Within HISS, a regular N atom near the interface of Si₄O₅N₂ on Si(001) (0.1 Å into the amorphous Si4O5N2 from interface 2, total charge +1, reaction: H in a bond of the channel → H on the interface's N) (remark: one path at one site in one model; not checked against measurements) is found to have a reverse barrier of 2.18 eV.
Within HSE06 on r²SCAN geometries, a Ga atom (bonded to 4 O; 3.30 Å from the defect) at an O vacancy with one H 4.1 Å away (charge +1; as H on metal; the missing O was bonded to 2 Ga and 1 Zn; the metals nearest to the vacant site are Zn at 2.0 Å, Ga at 2.5 Å, Ga at 3.3 Å, In at 3.6 Å and In at 3.7 Å) in InGaZnO₄ in a low-density amorphous state at 4.75 g/cm³ (remark: such values missed their lab check; a learned potential made the glass; includes a lasting rearrangement of the glass) is found to have a quadrupole coupling C_Q of ⁷¹Ga of 18.8 MHz.
An ordered monolayer of the phosphonic acid C11H25O4P (R-PO(OH)2 → RPO3H* + ½ H2, R = 11-hydroxyundecyl) on clean RuAl(110) surface (3.19 molecules per nm², 2 per cell) was studied in optB88-vdW on rev-vdW-DF2 geometries (remark: not checked against measurements; r2SCAN+rVV10's magnetism here may be an artefact), where its reaction energy per molecule (from the uncoated surface and the gas, negative if favourable) equals -3.41 eV.
Within r²SCAN on r²SCAN+rVV10 geometries, a Sb atom (in Cl2Sb; bonded to 2 Cl, and to N of the surface) of the adsorbed product of the step N-H* + SbCl3 → N-SbCl2* + HCl on β-Si3N4(0001) with 6.0 NH2 and 6.0 NH per nm² (coverage 0.67 per nm²) (remark: the product may have lower forms) is found to have a Bader charge of Sb (ground state) of 1.59 e.
Within HISS, As vacancy close to the GaAs(110)/HfO₂ interface (5.0 Å into the GaAs from interface 1, the upper (110) face of GaAs against HfO2, at a site bonded to 4 Ga) (remark: one site in one model; a metastable level in HSE06; the defect moves or rebonds away from this site; the same calculation in HSE06 missed its lab check) is found to have a transition level above valence band of GaAs (-1/-2) of 1.33 eV and a transition level above valence band of GaAs (-2/-3) of 0.80 eV.
Within transition-state theory on r²SCAN+rVV10, the reaction Si-Si + H2S → Si-SH + H-Si of one molecule with one Si-Si bond in Si₄₀C₄₄H₆₀ model of a-SiC:H at 42 at% H (at one 2.21 Å bond picked for a low transition state, with the attacked Si bonded to 1 H, 2 C and 1 Si, and the leaving Si to 3 C and 1 Si at angles of 88°, 100° and 115° to the bond) (remark: not checked against measurements; the glass is a bond-switching model; other bonds change too; may be several orders of magnitude too high; the attacked bond doesn't fully break; no tunnelling or back reaction) is found to have a log10 of the rate constant in s⁻¹ (once the molecule is beside the bond, 25 °C) of -3.9 and a log10 of the rate per bond in s⁻¹ (in equilibrium with the gas at 1 bar, 25 °C) of -13.9.
Within HSE06, a zinc-on-aluminum substitution next to a calcium-on-aluminum substitution in aluminum nitride (AlN) (charge 0, spin 1, about C1 symmetry, nucleus: Ca with 5 N at 2.17 to 2.82 Å, part of the defect, 2.23 Å from the atom with the most spin) is found to have a quadrupole coupling eQVzz/h of ⁴³Ca of -3.44 MHz, a field-gradient asymmetry η of 0.49, a net spin on the atom (in its Voronoi cell) of 0.086 electrons, a net s spin on the atom (in its PAW sphere) of 0.012 electrons, a net p spin on the atom (in its PAW sphere) of 0.020 electrons and a net d spin on the atom (in its PAW sphere) of 0.059 electrons.
Ir(100) with adsorbed SiOC(CF₃)(CHC(CF₃)(O)) was studied in r²SCAN+rVV10//rev-vdW-DF2 (remark: the same calculation in rev-vdW-DF2 missed its lab check; some starts fell apart, so it may be short-lived), where its formation energy (against H2O(g), CH4(g), SiH4(g), HF(g) and H2(g)) equals 6.04 eV.
Within r2SCAN, helium trapped by the nitrogen vacancy in molybdenum nitride (MoN) (space group Pnma) (remark: not checked against measurements) is found to have a log10 of the vacancies per host atom needed to trap half of the He (100 °C) of -10.6, a log10 of the vacancies per host atom needed to trap half of the He (400 °C) of -6.4 and a log10 of the vacancies per host atom needed to trap half of the He (800 °C) of -4.4.
Within r²SCAN on r²SCAN+rVV10 geometries, an unsupported (111) nanosheet comprising 6 cationic layers of orthorhombic Pca21-ZrO₂ (polar axis c, with 1 × (OH⁻ added on the positive face and H⁺ added on the negative face), doped with 2 Y for Zr and 1 O vacancy per 46 Å² cell, dopants in the outermost cation layer at the polarization's negative face) (remark: the same calculation in r2SCAN+rVV10 missed its lab check; includes a lasting rearrangement of the host) is found to have a segregation energy from the film's middle (negative if favorable) of -0.627 eV per Y.
Within r2SCAN, a silicon-on-gallium substitution next to a cadmium-on-gallium substitution in gallium nitride (GaN) (charge 0, C1 symmetry, local vibrational mode: the 3rd highest of 10 found about its light atoms, mainly a stretch of N-Si) (remark: the defect has a further local mode, which wasn't calculated; may lie within the host's longitudinal optical band) is found to have an isotope shift of the harmonic wavenumber (³⁰Si in place of ²⁸Si at the defect's Si) of -3.8 cm-1 and an isotope shift of the harmonic wavenumber (¹⁵N in place of ¹⁴N at an N 1.78 Å from the defect's Si) of -13.6 cm-1.
Within r2SCAN, vacancy-mediated tantalum diffusion in vanadium nitride (V₂N) (space group P3̄1m) (on V's site, paired with a vacancy of V) (remark: not checked against measurements) is found to have a solute-vacancy binding energy (positive if they attract) of 0.22 eV.
Within RPBE//r²SCAN+rVV10, the reaction O-H* + Sn(hmds)2 → O-Sn(hmds)* + SiMe3(NHSiMe3) (first ligand exchange; hmds = bis(trimethylsilyl)amido) on hydroxylated rutile SnO₂(110) with 4.7 on-top OH and 4.7 bridging OH per square nanometre (1.29 nm² cell) (remark: not checked against measurements; sensitive to the slab's thickness) is found to have an adsorption energy before reaction (negative if bound) of 1.51 eV and a reaction energy (from the separated reactants to the separated products, at the best site found) of -0.68 eV.
Within rev-vdW-DF2, an interstitial H atom beneath the ZrSi₂(021) surface with Si termination (axes c < a < b, the most weakly bound atom of an adsorbed layer of 9.8 H atoms/nm² (6 per cell), with the others left on the surface, most stable site 2.58 to 5.16 Å deep) is found to have a vibrational frequency of H in the fixed host (lowest of three modes) of 453 cm⁻¹, a vibrational frequency of H in the fixed host (middle of three modes) of 1275 cm⁻¹ and a vibrational frequency of H in the fixed host (highest of three modes) of 1318 cm⁻¹.
Within r2SCAN, self-trapped holes (a peroxide at charge +2) in amorphous In-Ga-Zn oxide (In:Ga:Zn = 2:3:1) (on atoms within a few Å of an O site at the top of the valence band, originally bonded to Ga at 1.90 Å, Zn at 1.96 Å, In at 2.09 Å) (remark: a learned potential made the glass; not checked against measurements, and a related check on crystals missed; a single hole may be bound too weakly; one site in one model; the holes would rather be in the valence band) is found to have an effective correlation energy U of -0.71 eV.
Within rev-vdW-DF2, SiHCl3 adsorbed on Si-terminated IrSi(011) (axes b < a < c) precovered with 2.5 CH2CHCH2 per nm² (1.57 nm² cell) is found to have a Cl-Si bond length within the adsorbate of 2.05 Å and a Si-H bond length within the adsorbate of 1.48 Å.